DFT results

| crystal | case | theory | remark | result |
|---|---|---|---|---|
| amorphous GeSe2 | one Ne atom, at one cell's bottleneck, in a ring of 11 Ge and 11 Se atoms, centred 2.49 Å from the nearest atom of the undisturbed glass, closest contact Ne to Se 2.75 Å | transition-state theory on r2SCAN+rVV10 | not checked against measurements; a learned potential made the glass; the top is approximate, as no saddle converged; uncertain by an order of magnitude or more; a real film may be far more permeable | log10 of the permeability in mol/(m s Pa) (that cell's, dilute gas, 25 °C) -18.2; log10 of the permeability in mol/(m s Pa) (that cell's, dilute gas, 200 °C) -16.5; log10 of the permeability in mol/(m s Pa) (that cell's, dilute gas, 400 °C) -15.6 |
| TiSi2O6 (amorphous) | one HCl molecule | transition-state theory on r2SCAN on r2SCAN+rVV10 geometries | not checked against measurements; a learned potential made the glass; for the intact gas, which may also react with the glass; uncertain by an order of magnitude or more; a real film may be far more permeable; in some cells counted from a lower form of the glass | log10 of the permeability in mol/(m s Pa) (dilute gas, 200 °C, median over 5 cells) -34.2; log10 of the permeability in mol/(m s Pa) (dilute gas, 400 °C, median over 5 cells) -28.5; log10 of the permeability in mol/(m s Pa) (dilute gas, 900 °C, median over 5 cells) -22.8 |